DFT results

The band of the symmetric B-Cl stretch of Cl bonded to B and Ru (mixed with the motion of the slab's own bonds; skeletal bend at Ru bonded to B, Cl and 9 Ru; one mode per cell) at the reacting site after the step BCl3 → BCl2* + Cl* on bare Ru(0001) (1.0 nm² cell) was studied in r2SCAN+rVV10 (remark: the product may have lower forms), where its average length of the stretching bonds equals 1.884 Å, its longitudinal interatomic force constant (Cartesian IFC) of the bond equals 6.2 eV/Å² and its participation of the named motion in the band equals 22 %. An O atom (bonded to 2 Ga and 2 Zn at 1.92 to 2.19 Å) in amorphous In-Ga-Zn oxide (In:Ga:Zn = 2:2:1) (defect-free, quenched sample 4) was studied in r2SCAN (remark: such values missed their lab check; a learned potential made the glass), where its oxygen-17 quadrupolar coupling C_Q equals -2.97 MHz and its electric field gradient asymmetry parameter equals 0.33. W on C's site in C (Fd-3m) was studied in DD-RSH-CAM, where its zero-phonon line for electron capture in charge state +1 equals 4.22 eV, its structural relaxation energy after a defect of charge +1 captures an electron equals 0.19 eV, its average phonon energy ⟨ħω⟩ for electron trapping at a defect of charge +1 equals 96 meV, its lower bound on the Huang–Rhys factor S for electron capture in charge state +1 equals 2.0, its classical activation energy for non-radiative electron capture by a centre of charge +1 equals 21.10 eV and its PL peak position for radiative electron capture by the +1 charge state equals 4.02 eV. A metal with a share of the trapped electrons at an O vacancy (charge 0) in amorphous multicomponent oxide with In, Ga and Zn cations in a mole ratio of 1:1:2 was studied in LAK ΔSCF on r2SCAN geometries (remark: not checked against measurements; a learned potential made the glass; some sites may ionize in a larger cell; most sites include a lasting rearrangement of the glass), where its ΔEB(Zn 2p) relative to the Zn average in the defect-free film (mean of 5 sites where the atom is Zn) equals -0.18 eV, its Zn 2p CLS (min. of 5 Zn sites, site BE minus average Zn BE in the defect-free film) equals -0.54 eV, its XPS binding-energy shift of Zn 2p from the zinc average in the defect-free film (highest value among 5 sites where the probed atom is Zn) equals 0.30 eV and its 1σ of the Zn 2p CLS (N = 5 sites with Zn as that atom) equals 0.37 eV. Within r2SCAN+rVV10, the band of the C-C stretch of CH bonded to two C and Hf (the higher in wavenumber of 2 such; 2 modes per cell) at the reacting site after the step O-H* + O-Hf(C5H5)(NMe2)2* → (O)2Hf(C5H5)(NMe2)* + HNMe2 (earlier: HfCp(NMe2)3 binds at O-H and loses NMe2 as HNMe2) on a-SiO₂ (4.1 OH/nm²) (cell area 1.5 nm²) (remark: one small patch, and a learned potential made the glass; the product may have lower forms) is found to have an average length of the stretching bonds of 1.416 Å, a longitudinal interatomic force constant (Cartesian IFC) of the bond of 28.9 eV/Å² and a participation of the named motion in the band of 72 %. Within HSE06 on r2SCAN+rVV10 geometries, SrZrO₃ in its perovskite form ((111) epitaxial film at a biaxial misfit strain of +2%, P21/c phase) (remark: not checked against measurements) is found to have a calculated band gap of 5.21 eV. A substitutional rhodium impurity at the nickel site in nickel monosilicide (#62) was studied in LAK + defect scattering theory (remark: not checked against measurements), where its Tr(Δρ0)/(3c) (c → 0) equals 3.53 μΩ cm per at.%. Within HSE06, a substitutional carbon impurity at the aluminum site in α-aluminum(III) oxide (charge +3, spin 1, about C1 symmetry, nucleus: C with 3 O at 1.29 to 1.30 Å, part of the defect, 2.84 Å from the atom with the most spin) is found to have an isotropic ¹³C hyperfine coupling constant of -0.10 MHz, an anisotropic ¹³C HFC A_aniso (A∥ = A_iso + 2A_aniso) of 0.55 MHz, an integrated spin magnetization in the atom's Voronoi volume of 0.001 electrons and an atomic p spin population ρp (PAW sphere) of 0.001 electrons.